DFT results

Task: estimate the transition-state theory on rev-vdW-DF2//r²SCAN+rVV10 result for the reaction O-H* + Ru(acac)2(CO)2 → O-Ru(acac)(CO)2* + Hacac (Ru(acac)2(CO)2 = bis(acetylacetonato)dicarbonylruthenium) on amorphous SiO₂ with 4.1 OH/nm² (1.45 nm² surface unit cell, gas-phase pressure of 10 Pa) (remark: this method missed its lab check on sticking probabilities; an approximate top, which may be no true saddle; crowded by its periodic images; one patch of a glass that a learned potential made; the product can fall back, so it assumes a further step that takes 1 s; the saddle may be that of another motion; the slab has a lower form).
Answer: log10 of the net rate per site in s⁻¹ at 150 °C, ignoring competing reactions -8.6, log10 of the net rate per site in s⁻¹ at 250 °C, ignoring competing reactions -7.4, log10 of the net rate per site in s⁻¹ at 350 °C, ignoring competing reactions -5.9 and log10 of the net rate per site in s⁻¹ at 450 °C, ignoring competing reactions -4.9